| formula | symmetry | functional | result |
|---|---|---|---|
| Ba2ZrO4 | Pbam | r2SCAN | C11 175 GPa; C12 98.2 GPa; C13 51.5 GPa; C22 138 GPa; C23 62.3 GPa; C33 211 GPa |
| Pd6Pt2Sn | C2/m, No. 12 | r2SCAN | C11 236 GPa; C12 174 GPa; C13 178 GPa; C22 234 GPa; C23 172 GPa; C33 232 GPa |
| MnZrSe3 | C2/m, No. 12 | r2SCAN | Mn 3d electron count per atom (filled states) 5.3; Mn 3d-band center vs. VBM (occupied states) -3.17 eV; Zr 4d electron count per atom (filled states) 2.6; Se 4p electron count per atom (filled states) 4.7; Se 4p-band center vs. VBM (occupied states) -2.85 eV |
| Hf2RuSi2 | Immm | r2SCAN | ΔHf -0.9 eV atom⁻¹ |
| KPb2CrBr8 | P2/m, No. 10 | HSE06 | largest absolute integrated magnetization in any Cr atomic sphere 2.94 μ_B |
| Li3US4 | I4/mmm | r²SCAN shifted to the HSE06 gap | static refractive index n(0) 2.50; ε_inf 6.26; 589 nm refractive index 2.76; static electronic birefringence 0.144; birefringence (λ = 589 nm) 0.149; photon energy hν at the 1 per micron onset of direct absorption 2.49 eV |
| Mg2PdSi2 | C2/m, No. 12 | r2SCAN | absorptive part ε2 of the interband dielectric function averaged from 800 to 2500 nm 24 |
| C10H18P2Sn | C2/c | r²SCAN+rVV10 shifted to the HSE06 gap | photon energy hν at the 1 per micron onset of direct absorption 3.42 eV; calculated optical absorption onset relative to Eg 0.32 eV; photon energy hν at the 10 per micron onset of direct absorption 3.55 eV; optical absorption coefficient for vertical transitions at a wavelength of 589 nm 0.00 per μm; limiting efficiency of a 0.5-micrometre-thick solar cell based on the direct absorption spectrum 1.7 % |